DFT results

Calculations on orthorhombic RhPS [No. 29] with r²SCAN+rVV10 yield an E_f of -0.89 eV atom⁻¹. With r2SCAN, we obtain for LaRh2Be2 [I4/mmm] an E_f of -0.54 eV atom⁻¹. Calculations on CsHIF7 [Amm2] with PBE yield a theoretical density of 3.36 g/cm³, a formation energy with respect to competing phases of 43 meV/atom and a crystal binding energy relative to isolated atoms of 3.11 eV atom⁻¹. With r2SCAN, we obtain for orthorhombic KPt4As2 [No. 38] an E_f of -0.39 eV atom⁻¹. With r²SCAN+rVV10, we obtain for trigonal Bi4GeTe7 [No. 156] a volume of 33.6 A^3/atom. Calculations on monoclinic Mg(OH)Cl [No. 11] with vdW-DF3-opt2 yield a volume of 14.0 A^3/atom. With r²SCAN+rVV10, we obtain for Tl2ZnBr4 [P21/m] a volume of 31.7 A^3/atom. With r²SCAN+U, we obtain for hexagonal VO2 [No. 194] an E_f of -2.30 eV atom⁻¹. When VO2 (P21/c) is measured, the formation enthalpy is -176 kcal/mol (298 K).